[r2SCAN ΔSCF on r2SCAN+rVV10 geometries] (101)-oriented α-cristobalite SiO2 with a single-silanol surface concentration of 4.9 × 10¹⁴ cm⁻², Cl atom (in Cl2H2NZr; bonded to Zr; one of 2 alike) of the adsorbed product of the step O-ZrCl3* + NH3 → O-ZrCl2(NH2)* + HCl (earlier: ZrCl4 binds at O-H and loses Cl as HCl), adsorbed at a surface density of 0.61 × 10¹⁴ per cm² (remark: not checked against measurements; the product may have lower forms): Cl 2p3/2 binding energy shift relative to Cl bonded to Zr in gas-phase ZrCl4 = -1.31 eV, initial-state component of the Cl 2p3/2 binding energy shift with respect to Cl bound to Zr in gaseous ZrCl4 = -0.80 eV, final-state component ΔE_final of the Cl 2p3/2 shift from Cl bonded to Zr in ZrCl4 gas = -0.51 eV
[PBEsol on r2SCAN geometries] ZnO (space group P6_3mc), sodium interstitial at the I_2 intrinsic stacking fault on the (0001) plane, in the q = +1 charge state (remark: not checked against measurements): minimum segregation energy over sites in the planar fault, for the side of the polar fault on which the defect has the lower energy, negative if bound to the fault = 0.738 eV, dopant segregation energy at the most favorable site near the fault, taken from the side of the polar fault with the lower dopant energy, negative values meaning segregation is favored = 0.011 eV
[r²SCAN] indium zinc oxide (amorphous, 1 In per 5 Zn), O atom (bonded to 3 In; 3.13 Å from the defect) at interstitial H (charge -1; as a hydroxyl; nearest metals Zn at 2.4 Å, Zn at 2.5 Å, In at 2.6 Å, Zn at 2.7 Å and In at 2.9 Å) (remark: such values missed their lab check; a learned potential made the glass; it may ionize in a larger cell; metals trap two of the electrons, and in HSE06 such forms are almost never as stable as charge +1): NQCC C_Q for ¹⁷O = 3.78 MHz, asymmetry η_Q of the quadrupole coupling tensor = 0.35
[r2SCAN+rVV10] Er-doped polar orthorhombic ZrO2 (Pca2₁) with Er on 6.25% of cation sites and charge-compensating vacancies on 1.56% of O sites, zero stress, one Zr30Er2O63 special quasirandom structure (SQS): average QTAIM atomic charge of Er = 2.20 e, average QTAIM atomic charge of Zr = 2.69 e, average QTAIM atomic charge of O = -1.35 e
[rev-vdW-DF2] P on Sb's site in free-standing monolayer antimonene (buckled honeycomb) (remark: not checked against measurements): formation energy when neutral (from black P and solid Sb) = 0.17 eV, formation energy when neutral (with Sb from the monolayer itself and the rest from the elements) = 0.37 eV
[r²SCAN] amorphous multicomponent oxide with In, Ga and Zn cations in a mole ratio of 10:1:1, nearest metal to an H on metal at an O vacancy holding one H (charge -1; with two electrons trapped on metals) (remark: such values missed their lab check, which had only other elements; a learned potential made the glass; most sites may ionize in a larger cell; some sites include a lasting rearrangement of the glass; most sites are probably less stable than at charge +1): site-averaged magnitude of C_Q for ¹¹⁵In (7 sites with In in that position) = 208 MHz, min. absolute ¹¹⁵In QCC (C_Q, 7 In sites) = 119 MHz, upper end of the range of ¹¹⁵In C_Q magnitudes at 7 indium sites = 303 MHz, spread (1 s.d.) in the absolute value of the nuclear quadrupole coupling constant C_Q of ¹¹⁵In among 7 sites where the atom is indium = 73 MHz
[DD-PBE0 on HSE06 geometries] β-Si3N4 (space group P63/m), Ge on N's site, charge -2, spin 1/2, on the N site with 3 Si at a mean 1.74 Å, about Cs symmetry, nucleus: Si with 3 N at 1.77 to 1.83 Å and 1 Ge at 2.19 Å, with the most spin (remark: this charge is never the stable one; the isotropic part lacks core polarization): ²⁹Si isotropic hf coupling (A_xx + A_yy + A_zz)/3 = -356 MHz, anisotropic ²⁹Si hyperfine constant b (A∥ = a + 2b) = -29.3 MHz
[r2SCAN-D4/SMD//B3LYP-D4 with 12 explicit outer waters] aqueous half-reaction [Ru(NO3)(H2O)5]²⁺ + e⁻ ⇌ [Ru(NO3)(H2O)5]⁺, ligand, in any protonation state: nitrate (remark: the method's mean absolute error on like measurements is 0.30 V): standard redox potential (vs. SHE) = -0.04 V
[r2SCAN+rVV10//rev-vdW-DF2] the reaction cod* + O* → cyclo[CH2CH2CHCHCH2CHCHCH]* + OH* on Rh(111), cod: 1,5-cyclooctadiene (remark: the same calculation in rev-vdW-DF2 missed its lab check; the slab's lower magnetic state isn't used): transition-state energy relative to the separately adsorbed reactants = 1.09 eV
[LAK on r2SCAN geometries] InGaZnO4 in a low-density amorphous state at 5.53 g/cm³, O atom (bonded to 2 In, 1 Ga and 1 Zn at 1.86 to 2.49 Å), defect-free quenched configuration #1 (remark: such values missed their lab check; a learned potential made the glass): NQCC C_Q for ¹⁷O = 3.46 MHz
[harmonic transition-state theory on optB88-vdW//rev-vdW-DF2] reaction Ru(EtCp)2* → Ru(EtCp)* + (EtCp)* on Ru(0001) precovered with 0.6 (EtCp) per nm², 1.59 nm² surface supercell (remark: the same calculation in rev-vdW-DF2 missed its lab check on clean surfaces' barriers; any barrier to entering the layer is left out; DFT didn't follow the whole path; may be too fast, as any rise to the separated fragments isn't counted): log10 of the reactive uptake coefficient at 300 °C, excluding site blocking by the layer = -4.1
[LAK on r2SCAN geometries] amorphous In-Ga oxide (In:Ga = 1:5), O atom (bonded to 2 In and 2 Ga at 1.95 to 2.24 Å), defect-free, quenched sample 2 (remark: such values missed their lab check; a learned potential made the glass): NQCC C_Q for ¹⁷O = 2.82 MHz
[TASK on r2SCAN geometries] ZnO (space group P6_3mc) doped with 8.8×10²⁰ cm⁻³ of In replacing 2.08% of the Zn atoms, periodic dopants in the neutral charge state, lattice vectors of the r2SCAN-relaxed undoped host, spin-orbit effects omitted (remark: not checked against measurements): E_F relative to the CB edge = 0.952 eV
[HSE06 ΔSCF on r2SCAN geometries] amorphous In-Ga oxide (In:Ga = 2:1), O atom (of a hydroxyl; neighbours Ga at 1.83 Å (which has 4 O), In at 2.16 Å (6 O); H at 0.979 Å; 0.98 Å from the defect) at interstitial H (charge -1; as a hydroxyl; nearest metals Ga at 2.3 Å, In at 2.6 Å, Ga at 2.7 Å, In at 3.0 Å and Ga at 3.5 Å) (remark: a learned potential made the glass; it may ionize in a larger cell; metals trap two of the electrons, and in HSE06 such forms are almost never as stable as charge +1; includes a lasting rearrangement of the glass; without the cell's charged background, about 0.2 eV higher per unit of positive charge): ΔBE(O 1s) relative to the O mean in the defect-free film = 2.10 eV
[ωB97M-V//ωB97X-D3(BJ)] gaseous NbBr4⁻, triplet, anion of: niobium tetrabromide (remark: the singlet is spin-contaminated, so the true gap is probably about twice this): triplet-to-singlet electronic energy change = 0.32 eV
[transition-state theory with Eckart tunneling on PBE0-D3(BJ)//ωB97X-D3(BJ)] addition channel of the gas-phase MoOCl3 + H2 reaction leading to MoH(OH)Cl3 (remark: not checked against measurements; may be far slower at low pressure): log10 of the bimolecular rate constant in cm³/(molecule·s) at 100 °C (high-pressure limit) = -32.9, log10 of the bimolecular rate constant in cm³/(molecule·s) at 200 °C (high-pressure limit) = -28.7, log10 of the bimolecular rate constant in cm³/(molecule·s) at 300 °C (high-pressure limit) = -26.0, log10 of the bimolecular rate constant in cm³/(molecule·s) at 400 °C (high-pressure limit) = -24.0
[scalar-relativistic LDA] O–Si pair (neutral atoms, isolated), lowest state found, impact parameter b = 0, vs. E_cm (remark: not checked against measurements): closest-approach distance at 1000 eV = 0.3171 angstrom, closest-approach distance at 3000 eV = 0.1871 angstrom
[HSE06 on r2SCAN geometries] amorphous multicomponent oxide with In, Ga and Zn cations in a mole ratio of 3:1:1, In atom (bonded to 5 O at 2.07 to 2.16 Å), defect-free quenched configuration #1 (remark: such values missed their lab check, which had only other elements; a learned potential made the glass): C_Q (e²qQ/h) of ¹¹⁵In = 176 MHz
[LAK on r2SCAN geometries] gallium zinc oxide (amorphous, 1 Ga per 2 Zn), O atom (bonded to 1 Ga and 3 Zn at 1.87 to 2.18 Å), defect-free quenched configuration #1 (remark: such values missed their lab check; a learned potential made the glass): NQCC C_Q for ¹⁷O = 1.51 MHz
[HSE06 on r2SCAN+rVV10 geometries] antipolar orthorhombic (Pbca) HfO2 with Zr on 75% of the cation sites, with the dopants filling adjacent cation planes in turn, normal to the polar phase's b axis, stress-free, Zr24Hf8O64 cell: calculated E_g (counting any defect levels) = 5.58 eV
[LAK on r2SCAN geometries] amorphous multicomponent oxide with In, Ga and Zn cations in a mole ratio of 5:1:3, O atom (bonded to 1 Ga and 2 Zn; 3.22 Å from the defect) at an O vacancy (charge +2; the missing O was bonded to 1 Ga and 2 Zn; nearest metals Zn at 2.4 Å, Zn at 2.5 Å, Ga at 2.7 Å, In at 2.9 Å and Ga at 3.4 Å) (remark: such values missed their lab check; a learned potential made the glass): NQCC C_Q for ¹⁷O = 5.20 MHz
[transition-state theory on rev-vdW-DF2 on r2SCAN+rVV10 geometries] borophosphosilicate glass with three B and two P to 14 Si (modelled as Si28B6P4O75), one H2O molecule (remark: not checked against measurements; the glass is a bond-switching model; uncertain by an order of magnitude or more; a real film may be far more permeable; in some cells a lower path may be missing): log10 of the permeation coefficient in mol/(m·s·Pa) (low-pressure limit, 200 °C, median of 5 cells) = -17.6, log10 of the permeation coefficient in mol/(m·s·Pa) (low-pressure limit, 400 °C, median of 5 cells) = -17.0, log10 of the permeation coefficient in mol/(m·s·Pa) (low-pressure limit, 900 °C, median of 5 cells) = -16.2
[r2SCAN+rVV10//rev-vdW-DF2] reaction MoF* + H* → Mo* + HF* on Si-terminated hexagonal MoSi2(10-11) (remark: this method puts whole depositions too far uphill): ΔE of reaction with adsorbates at infinite separation = 2.49 eV
[harmonic transition-state theory on rev-vdW-DF2] the reaction Ta(NH)I* + H* → Ta(NH)* + HI* on N-terminated ε-TaN(10-11) (remark: this method missed its lab check on barriers; only an estimate, as no saddle converged): log10 of the site-normalized forward rate constant in s⁻¹ at unit coverages, 200 °C = -13.1, log10 of the site-normalized forward rate constant in s⁻¹ at unit coverages, 300 °C = -8.3, log10 of the site-normalized forward rate constant in s⁻¹ at unit coverages, 400 °C = -4.9
[optB88-vdW//rev-vdW-DF2] CH3CHCH* → CH3CCH* + H* on Mo(321) (remark: not checked against measurements): ΔE of reaction with adsorbates at infinite separation = -1.09 eV
[r2SCAN + defect scattering theory] Pd2Si (space group P-62m) (remark: not checked against measurements; this defect holds the excess only above a site fraction of about 3e-04 at 400 °C; the crystal distorts easily, so it may depend on the cell; may not be converged with the cell's size; a host atom left its site as it relaxed; may depend on the cell's size): residual resistivity per at.% of excess Pd, dilute limit, Pd antisites on the 2c Si site = 54.6 uOhm cm
[rev-vdW-DF2//r2SCAN+rVV10] GaF3(01-12) at its fivefold site, reaction Ga(HCOO)3* → Ga vacancy + Ga(HCOO)3(g) at a top Ga atom (originally bonded to 5 F), 2.01 nm² cell (remark: not checked against measurements; a state may be metastable): E_des of the etch product = 3.98 eV
[r2SCAN with spin–orbit coupling] B2 AuZn, after r2SCAN structural relaxation (remark: the lattice has imaginary phonons at 295 K in one or more functionals): mean Fermi velocity v_F = 15.3 ×10⁵ m/s
[DD-RSH-CAM] 2H-MoTe2 (space group P63/mmc), Ta on Mo's site: Ta–Te nearest-neighbour bond length for charge 0 = 2.75 angstrom, displacement of Ta from the lattice site in charge state 0 = 0.01 angstrom
[PBE0-D3(BJ)] the gas-phase reaction TaCl4(OH) → TaCl3(OH) + Cl: Ta-Cl bond distance to the departing ligand in the reactant complex = 2.340 angstrom, total bond order to the leaving ligand (Wiberg-Mayer analysis) = 0.88, relaxed force constant of the bond that breaks = 201 N/m, Q_Bader(L), L = leaving ligand, reactant geometry = -0.59 e, electronic dissociation energy with fragments kept at their geometries in the reactant = 459 kJ mol⁻¹
[PBE0-D3(BJ)//ωB97X-D3(BJ)] gas-phase dissociative electron attachment e⁻ + C5Me5 → C10H14⁻ (SMILES C=C1C(C)=C(C)C(C)=C1C) + H, parent molecule: pentamethylcyclopentadienyl radical (remark: not checked against measurements): E_th (thermochemical, 0 K) = 1.98 eV
[r2SCAN-D4//PBE0-D3(BJ)] gas-phase reaction InMe2(OiPr) + NH3 → InMe2(NH2) + iPrOH (remark: not checked against measurements; the saddle lies below the separated products; the reactants first form a complex; the barrier from the reactants' complex may be much higher): enthalpy of activation, ΔH‡, at T = 298 K for a single step, with separated reactants as the zero of enthalpy = -41.3 kJ mol⁻¹